Calculated properties

We ran r²SCAN on ScPd5Ga2 (I4/mmm, no. 139) and found that its interband ε2 at 3 eV is 17 and its interband ε2 at 5 eV is 7.1.

When SrLaAg2 (Amm2, no. 38) is calculated with r²SCAN, the DOS at the Fermi level is 0.75 per eV per atom.

We ran r²SCAN on Nb4GeC2Sb (P-6m2, no. 187) and found that its Nb 4d projected DOS at the Fermi level (states/eV per Nb atom) is 0.85, its Ge 4s projected DOS at the Fermi level (states/eV per Ge atom) is 0.032, its Ge 4p projected DOS at the Fermi level (states/eV per Ge atom) is 0.35, its C 2p projected DOS at the Fermi level (states/eV per C atom) is 0.12, its Sb 5s projected DOS at the Fermi level (states/eV per Sb atom) is 0.027 and its Sb 5p projected DOS at the Fermi level (states/eV per Sb atom) is 0.28.

We ran r²SCAN on Ni6Zn5Al (P2/m, no. 10) and found that its spectral width of the hyperbolic regime is 0.00 eV and its mean imaginary part of the interband dielectric function from 800 to 2500 nm is 20.